Simulation summary

Task: estimate the r2SCAN meta-GGA result for Au4CaLa3 (No. 139).
Answer: principal component of the electric field gradient at the calcium site 0.34 ×10²¹ V/m², Ca-site field-gradient asymmetry parameter 0.00, magnitude of CQ(Ca) 0.336 MHz and highest-frequency Ca NQR line 0.072 MHz

Task: estimate the r2SCAN meta-GGA result for Ga3NbTi4 (No. 140).
Answer: principal component of the electric field gradient at the titanium site -0.66 ×10²¹ V/m², Ti-site field-gradient asymmetry parameter 0.69, magnitude of CQ(Ti) 3.93 MHz, highest-frequency Ti NQR line 0.799 MHz, principal component of the electric field gradient at the niobium site 16.7 ×10²¹ V/m² and Nb-site field-gradient asymmetry parameter 0.00

Task: estimate the r2SCAN+rVV10 result for Fe2TaS3 (P21/m).
Answer: principal component of the electric field gradient at the tantalum site -15.2 ×10²¹ V/m², Ta-site field-gradient asymmetry parameter 0.65, magnitude of CQ(Ta) 1163 MHz and highest-frequency Ta NQR line 238 MHz

Task: estimate the r2SCAN+U result for Cu2F8LaNa (No. 97).
Answer: principal component of the electric field gradient at the sodium site 0.114 ×10²¹ V/m², Na-site field-gradient asymmetry parameter 0.00, magnitude of CQ(Na) 0.288 MHz, highest-frequency Na NQR line 0.144 MHz, principal component of the electric field gradient at the lanthanum site 7.02 ×10²¹ V/m² and La-site field-gradient asymmetry parameter 0.00

Task: estimate the r2SCAN+rVV10 result for AlCaPdSr (No. 160).
Answer: principal component of the electric field gradient at the strontium site -1.68 ×10²¹ V/m², Sr-site field-gradient asymmetry parameter 0.00, magnitude of CQ(Sr) 12.4 MHz, highest-frequency Sr NQR line 2.07 MHz, principal component of the electric field gradient at the calcium site 0.43 ×10²¹ V/m² and Ca-site field-gradient asymmetry parameter 0.00

Task: estimate the r2SCAN meta-GGA result for Rh3SiY2 (No. 166).
Answer: principal component of the electric field gradient at the yttrium site 4.67 ×10²¹ V/m², Y-site field-gradient asymmetry parameter 0.00, principal component of the electric field gradient at the rhodium site 10.1 ×10²¹ V/m², Rh-site field-gradient asymmetry parameter 0.78, principal component of the electric field gradient at the silicon site -2.63 ×10²¹ V/m² and Si-site field-gradient asymmetry parameter 0.00

Q: What does r2SCAN meta-GGA give for Ti3Co4Ge2Si2 (Immm)?
A: The principal component of the electric field gradient at the cobalt site is -3.17 ×10²¹ V/m², the Co-site field-gradient asymmetry parameter is 0.66, the magnitude of CQ(Co) is 32.2 MHz, the highest-frequency Co NQR line is 6.59 MHz, the principal component of the electric field gradient at the germanium site is 7.78 ×10²¹ V/m² and the Ge-site field-gradient asymmetry parameter is 0.89.

Q: What does r2SCAN+rVV10 give for AgCsScTe3 (No. 11)?
A: The principal component of the electric field gradient at the cesium site is 5.56 ×10²¹ V/m², the Cs-site field-gradient asymmetry parameter is 0.99, the magnitude of CQ(Cs) is 0.461 MHz, the highest-frequency Cs NQR line is 0.088 MHz, the principal component of the electric field gradient at the silver site is -3.77 ×10²¹ V/m² and the Ag-site field-gradient asymmetry parameter is 0.18.

Task: estimate the r2SCAN+U result for AgCu7F12 (No. 148).
Answer: principal component of the electric field gradient at the silver site 6.03 ×10²¹ V/m² and Ag-site field-gradient asymmetry parameter 0.00

Task: estimate the r2SCAN meta-GGA result for Ba2O11P2TeZn2 (No. 14).
Answer: principal component of the electric field gradient at the tellurium site -51.2 ×10²¹ V/m² and Te-site field-gradient asymmetry parameter 0.37

Task: estimate the r2SCAN meta-GGA result for BaPd4In4 (I4/m).
Answer: principal component of the electric field gradient at the barium site 11.0 ×10²¹ V/m², Ba-site field-gradient asymmetry parameter 0.00, magnitude of CQ(Ba) 62.5 MHz, highest-frequency Ba NQR line 31.3 MHz, principal component of the electric field gradient at the palladium site 8.14 ×10²¹ V/m² and Pd-site field-gradient asymmetry parameter 0.01

Task: estimate the r2SCAN+rVV10 result for BaCuLaSeTe2 (No. 63).
Answer: principal component of the electric field gradient at the barium site 1.81 ×10²¹ V/m², Ba-site field-gradient asymmetry parameter 0.82, magnitude of CQ(Ba) 10.3 MHz, highest-frequency Ba NQR line 5.70 MHz, principal component of the electric field gradient at the lanthanum site -3.90 ×10²¹ V/m² and La-site field-gradient asymmetry parameter 0.07

Q: What does r2SCAN+rVV10 give for Au5Si2Te7 (No. 5)?
A: The principal component of the electric field gradient at the silicon site is 1.55 ×10²¹ V/m² and the Si-site field-gradient asymmetry parameter is 0.23.

Task: estimate the r2SCAN meta-GGA result for ordered Hf0.5Zr0.5B2 (No. 71).
Answer: principal component of the electric field gradient at the hafnium site 10.8 ×10²¹ V/m², Hf-site field-gradient asymmetry parameter 0.08, magnitude of CQ(Hf) 877 MHz, highest-frequency Hf NQR line 188 MHz, principal component of the electric field gradient at the zirconium site 4.15 ×10²¹ V/m² and Zr-site field-gradient asymmetry parameter 0.10

Q: What does r2SCAN meta-GGA give for Ge2Ir3Sr (No. 191)?
A: The principal component of the electric field gradient at the strontium site is 2.93 ×10²¹ V/m², the Sr-site field-gradient asymmetry parameter is 0.00, the magnitude of CQ(Sr) is 21.6 MHz, the highest-frequency Sr NQR line is 3.60 MHz, the principal component of the electric field gradient at the germanium site is -7.37 ×10²¹ V/m² and the Ge-site field-gradient asymmetry parameter is 0.00.

Q: What does r2SCAN+U+rVV10 give for Br6HMoTl (No. 5)?
A: The principal component of the electric field gradient at the hydrogen site is 0.51 ×10²¹ V/m², the H-site field-gradient asymmetry parameter is 0.17, the magnitude of CQ(H) is 0.035 MHz and the highest-frequency H NQR line is 0.028 MHz.

Q: What does r2SCAN+rVV10 give for AlBaPdSr (No. 160)?
A: The principal component of the electric field gradient at the barium site is -7.04 ×10²¹ V/m², the Ba-site field-gradient asymmetry parameter is 0.00, the magnitude of CQ(Ba) is 40.1 MHz, the highest-frequency Ba NQR line is 20.1 MHz, the principal component of the electric field gradient at the strontium site is -0.73 ×10²¹ V/m² and the Sr-site field-gradient asymmetry parameter is 0.00.

Q: What does r2SCAN meta-GGA give for Ca3In2N4 (No. 15)?
A: The principal component of the electric field gradient at the indium site is 7.24 ×10²¹ V/m², the In-site field-gradient asymmetry parameter is 0.47, the magnitude of CQ(In) is 135 MHz and the highest-frequency In NQR line is 22.1 MHz.

Task: estimate the r2SCAN meta-GGA result for LaBi2O6 (P-31m).
Answer: principal component of the electric field gradient at the lanthanum site -1.72 ×10²¹ V/m², La-site field-gradient asymmetry parameter 0.00, magnitude of CQ(La) 8.57 MHz, highest-frequency La NQR line 1.84 MHz, principal component of the electric field gradient at the bismuth site 12.8 ×10²¹ V/m² and Bi-site field-gradient asymmetry parameter 0.00

Q: What does r2SCAN+rVV10 give for Cl12CsLi3Pb4 (No. 204)?
A: The principal component of the electric field gradient at the cesium site is 0.00 ×10²¹ V/m², the principal component of the electric field gradient at the lithium site is 0.21 ×10²¹ V/m², the Li-site field-gradient asymmetry parameter is 0.10, the magnitude of CQ(Li) is 0.203 MHz, the highest-frequency Li NQR line is 0.102 MHz and the principal component of the electric field gradient at the lead site is 2.29 ×10²¹ V/m².

Q: What does r2SCAN+U give for LuFePoO6 (P-31c)?
A: The principal component of the electric field gradient at the polonium site is 7.10 ×10²¹ V/m², the Po-site field-gradient asymmetry parameter is 0.00, the principal component of the electric field gradient at the oxygen site is 10.7 ×10²¹ V/m², the O-site field-gradient asymmetry parameter is 0.64, the magnitude of CQ(O) is 6.65 MHz and the highest-frequency O NQR line is 1.87 MHz.

Q: What does r2SCAN meta-GGA give for In9Sc2Sr (No. 123)?
A: The principal component of the electric field gradient at the strontium site is 2.38 ×10²¹ V/m², the Sr-site field-gradient asymmetry parameter is 0.00, the magnitude of CQ(Sr) is 17.6 MHz, the highest-frequency Sr NQR line is 2.93 MHz, the principal component of the electric field gradient at the scandium site is -0.78 ×10²¹ V/m² and the Sc-site field-gradient asymmetry parameter is 0.00.

Q: What does r2SCAN meta-GGA give for BeCdZr (No. 63)?
A: The principal component of the electric field gradient at the zirconium site is 3.93 ×10²¹ V/m², the Zr-site field-gradient asymmetry parameter is 0.01, the magnitude of CQ(Zr) is 16.7 MHz, the highest-frequency Zr NQR line is 5.02 MHz, the principal component of the electric field gradient at the beryllium site is 0.17 ×10²¹ V/m² and the Be-site field-gradient asymmetry parameter is 0.73.

Task: estimate the r2SCAN+rVV10 result for BaRhSb (No. 198).
Answer: principal component of the electric field gradient at the antimony site 14.1 ×10²¹ V/m², Sb-site field-gradient asymmetry parameter 0.00, magnitude of CQ(Sb) 185 MHz and highest-frequency Sb NQR line 55.6 MHz

Task: estimate the r2SCAN meta-GGA result for La4InSnN (Cmcm).
Answer: principal component of the electric field gradient at the nitrogen site 3.63 ×10²¹ V/m², N-site field-gradient asymmetry parameter 0.03, magnitude of CQ(N) 1.79 MHz and highest-frequency N NQR line 1.36 MHz

Task: estimate the r2SCAN+rVV10 result for CTe2V2 (No. 166).
Answer: principal component of the electric field gradient at the tellurium site -26.0 ×10²¹ V/m² and Te-site field-gradient asymmetry parameter 0.00

Q: What does r2SCAN meta-GGA give for AgPd2Te2 (C2/m)?
A: The principal component of the electric field gradient at the tellurium site is 7.17 ×10²¹ V/m² and the Te-site field-gradient asymmetry parameter is 0.02.

Task: estimate the r2SCAN meta-GGA result for ThCr2Si2-type As2Rh2Sr.
Answer: principal component of the electric field gradient at the arsenic site -2.41 ×10²¹ V/m², As-site field-gradient asymmetry parameter 0.00, magnitude of CQ(As) 18.1 MHz and highest-frequency As NQR line 9.07 MHz

Task: estimate the r2SCAN+rVV10 result for BiBr2GdO2 (No. 99).
Answer: principal component of the electric field gradient at the gadolinium site 12.8 ×10²¹ V/m², Gd-site field-gradient asymmetry parameter 0.00, magnitude of CQ(Gd) 394 MHz, highest-frequency Gd NQR line 197 MHz, principal component of the electric field gradient at the bismuth site -11.7 ×10²¹ V/m² and Bi-site field-gradient asymmetry parameter 0.00

Task: estimate the r2SCAN meta-GGA result for TlIn2GaF6 (R-3).
Answer: principal component of the electric field gradient at the gallium site -2.22 ×10²¹ V/m², Ga-site field-gradient asymmetry parameter 0.02, magnitude of CQ(Ga) 9.17 MHz, highest-frequency Ga NQR line 4.58 MHz, principal component of the electric field gradient at the fluorine site 7.63 ×10²¹ V/m² and F-site field-gradient asymmetry parameter 0.45

Q: What does r2SCAN meta-GGA give for Ag2CuS4Ta (No. 31)?
A: The principal component of the electric field gradient at the tantalum site is -5.18 ×10²¹ V/m², the Ta-site field-gradient asymmetry parameter is 0.99, the magnitude of CQ(Ta) is 397 MHz and the highest-frequency Ta NQR line is 76.2 MHz.

Task: estimate the r2SCAN+rVV10 result for I3La3Ru (No. 11).
Answer: principal component of the electric field gradient at the ruthenium site 13.6 ×10²¹ V/m², Ru-site field-gradient asymmetry parameter 0.39, magnitude of CQ(Ru) 151 MHz and highest-frequency Ru NQR line 44.1 MHz